1. TaNbAsP (Imm2, orthorhombic): GGA-PBEsol (remark: doubtful: the k-mesh, or the interpolation on it, may be too coarse) density of electronic states g(E) within roughly 0.2 eV on either side of the Fermi level 0.145 states/eV per atom
2. Fe$_4$Co$_3$Ni (I4/mmm, tetragonal), biaxially strained by -2.4% in the (100) plane: GGA-PBE density of electronic states g(E) within roughly 0.2 eV on either side of the Fermi level 1.019 states/eV per atom, spin polarisation near the Fermi level -70.70 %, largest single-site spin moment (m$_{max}$) 2.739 μ_B, strain-induced change in total energy 15.65 meV per atom, half-trace of the in-plane stress tensor (compression negative) -9.516 GPa
3. Ta$_4$C$_5$ (I4/m, tetragonal): PW91 density of electronic states g(E) within roughly 0.2 eV on either side of the Fermi level 0.377 states/eV per atom
4. Ba2HgCdO4 (P4/mmm), on the lattice of Ba2HgZnO4: optB88-vdW density of electronic states g(E) within roughly 0.2 eV on either side of the Fermi level 0.246 states/eV per atom
5. β-NiZn (Pm-3m): GGA-PBE density of electronic states g(E) within roughly 0.2 eV on either side of the Fermi level 0.604 states/eV per atom, mean carrier speed at the Fermi energy 4.715 10⁵ m/s, elastic modulus C$_{11}$ 138.7 GPa, elastic modulus C$_{12}$ 150.8 GPa, elastic modulus C$_{44}$ 105.7 GPa
6. AuCuIn$_2$Sn$_4$ (P$\bar{3}$m1, trigonal): r²SCAN density of electronic states g(E) within roughly 0.2 eV on either side of the Fermi level 0.341 states/eV per atom
7. CuSnO$_3$ (copper(II) stannate) (R$\bar{3}$, rhombohedral), with the lattice vectors of MnSnO$_3$: GGA-PBEsol density of electronic states g(E) within roughly 0.2 eV on either side of the Fermi level 0.886 states/eV per atom, largest single-site spin moment (m$_{max}$) 0.554 μ_B
8. ScTaGe$_4$ (F222, orthorhombic), +1.6% uniaxial deformation along [100]: GGA-PBE density of electronic states g(E) within roughly 0.2 eV on either side of the Fermi level 0.353 states/eV per atom, strain-induced change in total energy 2.663 meV per atom, uniaxial normal stress (compression negative) 3.057 GPa
9. B2 ruthenium aluminide (Pm$\bar{3}$m, cubic), biaxially strained by +1% in the (111) plane: GGA-PBEsol density of electronic states g(E) within roughly 0.2 eV on either side of the Fermi level 0.793 states/eV per atom, mean carrier speed at the Fermi energy 5.569 10⁵ m/s, strain-induced change in total energy 3.641 meV per atom, half-trace of the in-plane stress tensor (compression negative) 4.332 GPa
10. IrPd$_3$Si$_4$ (Pm, monoclinic), with the lattice vectors of IrNi$_3$Si$_4$: optB86b-vdW density of electronic states g(E) within roughly 0.2 eV on either side of the Fermi level 0.197 states/eV per atom
11. MoTaS$_4$ (P$\bar{6}$m2, hexagonal): GGA-PBEsol density of electronic states g(E) within roughly 0.2 eV on either side of the Fermi level 0.391 states/eV per atom
12. NbMoN2 (P-6m2): DFT-LDA density of electronic states g(E) within roughly 0.2 eV on either side of the Fermi level 0.428 states/eV per atom, mean carrier speed at the Fermi energy 4.111 10⁵ m/s